DFT results

compound; case; functional; remark; ⁷¹Ga quadrupolar coupling constant C_Q [MHz]; EFG tensor asymmetry
amorphous InGaZnO4; "Ga atom (bonded to 4 O; 3.71 Å from the defect) at an O vacancy (charge +2; the missing O was bonded to 2 In, 1 Ga and 1 Zn; nearest metals Zn at 2.5 Å, In at 2.5 Å, Ga at 2.7 Å, In at 2.8 Å and Zn at 3.1 Å)"; DFT-r2SCAN; "such values missed their lab check; a learned potential made the glass"; 20.9; 0.63